First-principles data

| Formula | Symmetry | Functional | Volume [Å³ per atom] |
|---|---|---|---|
| MgCs2GeTe4 | I-42m, No. 121 | DFT-r2SCAN | 39 |